Computed values

pristine α-Al2O3(0001), ordered monolayer of the thiol C18H38S (R-SH → RS* + H*, R = octadecyl, H* on a surface anion), 2.56 molecules per nm², 1 per cell
functional: r²SCAN+rVV10 on rev-vdW-DF2 geometries
remark: this kind of calculation missed its lab check; such changes were mostly too negative
vacuum level shift ΔE_vac on coating, excluding band bending: 0.92 eV

clean (110) facet of RuO2, ordered monolayer of the phosphonic acid C12H27O3P (R-PO(OH)2 → RPO3H* + H*, R = dodecyl, H* on a surface anion), 3.4 molecules per nm², 2 per cell
functional: r²SCAN+rVV10 on rev-vdW-DF2 geometries
remark: this kind of calculation missed its lab check; r2SCAN+rVV10's magnetism here may be an artefact; such changes were mostly too negative; a proton has passed between the heads, so the equation gives their average form; without spin, though the layer may be magnetic
work function shift relative to the uncoated surface: -0.29 eV

bare ZrN(100), ordered monolayer of the carboxylic acid C9H18O2 (R-COOH → RCOO* + ½ H2, R = octyl), 3.82 molecules per nm², 2 per cell
functional: BEEF-vdW on rev-vdW-DF2 geometries
remark: this kind of calculation missed its lab check; such changes were mostly too negative
work function shift relative to the uncoated surface: 0.24 eV

clean Rh(111), ordered monolayer of the alkyne C14H26 (R-C≡CH → RCC* + ½ H2, R = dodecyl), 4.02 molecules per nm², 1 per cell
functional: rev-vdW-DF2
remark: this kind of calculation missed its lab check; such changes were mostly too negative
work function shift relative to the uncoated surface: -1.49 eV